Calculated properties

## clean a-InGaZnO4 slab, surface Ga atom (bonded to 4 O, and to F of the adsorbate; 1.9 Å below the adsorbate-free surface's top heavy atom) beside reacted CF2 (split into CF (on Ga and O) and F (on Ga and Zn)), θ = 0.86 nm⁻²
r2SCAN on r2SCAN+rVV10 geometries results
remark: one small patch, and a learned potential made the glass; other products may be lower
Bader charge of Ga (ground state): 1.93 e
Bader charge of Ga (with the core hole, counting its charge): 2.31 e